Simulation summary

crystal & system & theory & remark & result \\
\hline
clean α-Al$_2$O$_3$(0001) & surface Al atom (bonded to H and 3 O; 0.5 Å above the adsorbate-free surface's top heavy atom) beside the adsorbed product of the step SiH3* → SiH2* + H* (earlier: SiH3(NiPr2) dissociates at its bond to NiPr2), coverage 0.73 per nm² & PBEsol ΔSCF on r²SCAN+rVV10 geometries & its lab check passed, but had no case like this; the product may have lower forms & Al 2p3/2 CLS relative to the substrate component -1.12 eV \\
hydroxylated α-cristobalite SiO$_2$(101) (single silanols, 4.9 OH/nm²) & Al atom (in C4H10AlO3; bonded to O and C, and to 2 O of the surface) of the adsorbed product of the step O-AlEt2* + O3 → O-AlEt(OOOEt)* (earlier: AlEt3 monomer binds at O-H and loses Et as C2H6), coverage 0.61 per nm² & PBEsol ΔSCF on r²SCAN+rVV10 geometries & not checked against measurements; the product may have lower forms & Al 2p3/2 CLS (reference: Al coordinated to 3 C in a free Et3Al molecule) 0.40 eV \\
bare Si$_{0.5}$Ge$_{0.5}$(100) slab with surface dimers buckled in a p(2 × 2) pattern & Al atom (bonded to 2 C and Cl, and to Ge of the surface) of intact adsorbed AlMe2Cl, coverage 0.82 per nm² & r²SCAN ΔSCF on r²SCAN+rVV10 geometries & not checked against measurements; one random arrangement of the alloy; at best metastable, as a reacted form is lower & Al 2p3/2 core-level shift with respect to Al bound to 2 C and Cl in gaseous dimethylaluminum chloride -2.50 eV; initial-state part of the Al 2p3/2 binding-energy shift relative to Al bonded to 2 C and Cl in gas-phase AlMe2Cl -0.11 eV; ΔE$_{FS}$(Al 2p3/2) vs. Al(2 C, Cl) in AlMe2Cl(g) -2.39 eV \\
bare AlN(10-10) & surface Al atom (bonded to 3 N, and to F of the adsorbate; 0.1 Å below the adsorbate-free surface's top heavy atom) beside reacted hexafluoroacetylacetone (enol) (split into C5H2F5O2 (on Al and N) and F (on Al)), coverage 1.08 per nm² & PBEsol ΔSCF on r²SCAN+rVV10 geometries & its lab check passed, but had no case like this; other products may be lower & Al 2p3/2 CLS relative to the substrate component 0.86 eV \\
(2×1)-reconstructed Si(100) surface with one Si–NH$_2$ and one Si–H per dimer, all Si–NH$_2$ on the same side of the row & Al atom (bonded to 3 C, and to N of the surface) of intact adsorbed AlEt3, coverage 0.85 per nm² & PBEsol ΔSCF on r²SCAN+rVV10 geometries & not checked against measurements & Al 2p3/2 CLS (reference: Al coordinated to 3 C in a free Et3Al molecule) -2.92 eV \\
bare W(110) & Al atom (bonded to O and 2 C, and to 2 W of the surface) of intact adsorbed AlMe2(OiPr), coverage 0.88 per nm² & r²SCAN ΔSCF on r²SCAN+rVV10 geometries & not checked against measurements; at best metastable, as a reacted form is lower & core-level Al 2p3/2 binding-energy shift (relative to Al bonded to O and 2 C in gaseous AlMe2(OiPr), after adding the adsorbate-free surface's work function) -1.82 eV; initial-state part of the Al 2p3/2 shift (relative to Al bonded to O and 2 C in gaseous AlMe2(OiPr), after adding the adsorbate-free surface's work function) 1.00 eV; final-state (screening) part of the Al 2p3/2 shift (relative to Al bonded to O and 2 C in gaseous AlMe2(OiPr), after adding the adsorbate-free surface's work function) -2.82 eV \\